DFT results

Compound & Case & Functional & Remark & Segregation energy from the film's middle (negative if favorable) [eV per Zr] \\
\hline
free-standing rutile (P42/mnm) TiO$_2$(110) slab with 6 cation layers & 2×1 cell with bare faces: 1 Zr substituted for Ti, 38 Å² cell, dopant layer = outermost cation layer & r²SCAN on r²SCAN+rVV10 geometries & the same calculation in r2SCAN+rVV10 missed its lab check & 0.072 \\